Simulation summary

## aminated monoclinic HfO2(001), with 3.8 bridging NH2 and 3.8 bridging OH per nm², O atom (bonded to H and C; donating an H bond to O) of intact adsorbed acetic acid, coverage 0.95 per nm²
HSE06 ΔSCF on r²SCAN+rVV10 geometries results
remark: not checked against measurements; the surface is metastable, as it has a lower form; at best metastable, as a reacted form is lower; a bond of the surface opens
change in oxygen 1s binding energy from that of oxygen bonded to hydrogen and carbon in AcOH vapor: -2.82 eV

## atomic nitrogen (one atom) on free-standing pristine ML 1H-MoS<sub>2</sub>
HSE06-D3(BJ) on r²SCAN+rVV10 geometries results
remark: r2SCAN+rVV10 missed the one such barrier measured; bonds of the sheet break open; a trap on the path costs more to leave; the atom probably desorbs more easily than it passes; partly strain, at r2SCAN+rVV10's lattice constant
ΔE‡ for passage through the sheet (from the landing site): 1.22 eV

## (Mg, Ta) co-doped layered hexagonal AlN with 8.33% Mg and 4.17% Ta on the cation sites, layers held flat, stress-free, Al<sub>42</sub>Mg<sub>4</sub>Ta<sub>2</sub>N<sub>48</sub> SQS supercell, one configuration
r²SCAN+rVV10 results
volume per cation: 19.98 Å3
c/a lattice parameter ratio: 1.253

## Gd-substituted polar orthorhombic Hf<sub>0.5</sub>Zr<sub>0.5</sub>O<sub>2</sub> with Gd on 12.5% of cation sites and 3.12% of the O sites vacant to compensate it, (001)-oriented film, ε = -2% (biaxial), one Hf<sub>14</sub>Zr<sub>14</sub>Gd<sub>4</sub>O<sub>62</sub> special quasirandom structure, monodomain, x1 along the long cell axis, x3 along P referenced to fluorite
r²SCAN+rVV10 results
remark: not checked against measurements
d33,f (clamped film, out-of-plane): -1.08 pm/V